Calculated properties

ZnSiPBi in #160 (under 0.5 GPa pressure) was studied in PBEsol+D3(BJ) (remark: doubtful: the k-mesh, or the interpolation on it, may be too coarse), where its N(EF) equals 0.651 states/eV per atom and its average electron speed at the Fermi level equals 5.176 10⁵ m/s.
Within r2SCAN, rock-salt SiC is found to have a N(EF) of 0.110 states/eV per atom and a structural energy difference relative to the R3m form of 824.1 meV/atom.
the bismuth titanium aluminum oxide Bi2TiAlO6 in #123 (under 6 GPa pressure) was studied in PBE, where its N(EF) equals 0.301 states/eV per atom.
the indium aluminum carbide InAlC in #216 was studied in PBE+D3, where its N(EF) equals 0.292 states/eV per atom.
Within LDA, HfFeSe in F-43m (-1.2% uniaxial strain along [111]) is found to have a N(EF) of 0.101 states/eV per atom.
NiAs-type AlP in P63/mmc was studied in PBEsol, where its N(EF) equals 0.172 states/eV per atom, its average electron speed at the Fermi level equals 5.798 10⁵ m/s and its ΔE relative to the WZ phase equals 166.5 meV/atom.
Within PBE, MoP in P-6m2 is found to have a N(EF) of 0.379 states/eV per atom and an average electron speed at the Fermi level of 6.336 10⁵ m/s.
Within PBEsol, In2Ga2N3As in Cm is found to have a N(EF) of 0.120 states/eV per atom.
the Ru-Rh compound RuRh in #221 was studied in PBE (remark: doubtful), where its N(EF) equals 1.697 states/eV per atom.
PbSiCSn in #156 was studied in PBEsol, where its N(EF) equals 0.311 states/eV per atom.
rutile PdF2 was studied in PBE, where its N(EF) equals 0.788 states/eV per atom, its single-crystal elastic constant C11 equals 92.69 GPa, its single-crystal elastic constant C12 equals 78.79 GPa, its single-crystal elastic constant C13 equals 93.19 GPa, its single-crystal elastic constant C33 equals 163.3 GPa and its single-crystal elastic constant C44 equals -11.09 GPa.
Within RPBE+D3, the In-Bi compound InBi in #59 is found to have a N(EF) of 0.453 states/eV per atom.
Within WC, the Ca-Ga compound CaGa5 in #216 is found to have a N(EF) of 0.593 states/eV per atom.
Within PBE, CSi3 in #156 is found to have a N(EF) of 0.211 states/eV per atom and an average electron speed at the Fermi level of 4.937 10⁵ m/s.
Mn3Co3AsP2 in P-62m (+6.75% shear strain between [1-100] and [11-20]) was studied in PW91, where its N(EF) equals 0.508 states/eV per atom, its spin polarization ratio near the Fermi energy equals -30.90 % and its maximum spin magnetic moment on a single atom equals 2.903 μB.
Within PBE, the platinum palladium iridium silicide PtPdIr2Si4 in #6 (constrained to the PtPdNi2Si4 lattice) is found to have a N(EF) of 0.146 states/eV per atom.
the cesium copper chloride Cs2CuCl4 in #139 was studied in PBE, where its N(EF) equals 0.360 states/eV per atom, its spin polarization ratio near the Fermi energy equals 18.70 % and its maximum spin magnetic moment on a single atom equals 0.336 μB.
Within PBE, Ta in Fm-3m is found to have a N(EF) of 1.184 states/eV per atom and an average electron speed at the Fermi level of 5.755 10⁵ m/s.
the lithium gold selenide LiAuSe2 in #15 was studied in PBE+D4, where its N(EF) equals 0.172 states/eV per atom.
the Mn-Co-Pt-Ni compound MnCoPtNi in #47 was studied in PBE (remark: doubtful), where its N(EF) equals 1.264 states/eV per atom.
Within PW91, Sc2Zn2CP2 in #187 ((0001) plane strained biaxially by -2.4%) is found to have a N(EF) of 0.186 states/eV per atom.
Ni was studied in PBE, where its N(EF) equals 1.613 states/eV per atom, its average electron speed at the Fermi level equals 2.975 10⁵ m/s, its spin polarization ratio near the Fermi energy equals -79.43 % and its maximum spin magnetic moment on a single atom equals 0.648 μB. Measurements on it find an ordered moment of 0.6 μB (fcc, for Ni, 0 K, neutron diffraction).
Within r2SCAN, PtNiSi in F-43m is found to have a N(EF) of 0.562 states/eV per atom and an average electron speed at the Fermi level of 7.202 10⁵ m/s.
hexagonal Ag2O in #164 ([11-20] axis strained uniaxially by -2%) was studied in PBEsol, where its N(EF) equals 0.696 states/eV per atom, its average electron speed at the Fermi level equals 3.581 10⁵ m/s, its strain energy equals 1.307 meV/atom and its σ_uniaxial (tensile > 0) equals -1.302 GPa.